amorphous InGaZnO4 of low density (5.53 g/cm³), O atom (bonded to 2 In and 2 Ga at 1.87 to 2.60 Å), defect-free, quenched sample 2 | r2SCAN with semicore states (remark: such values missed their lab check; a learned potential made the glass) | quadrupole coupling C_Q of ¹⁷O 4.71 MHz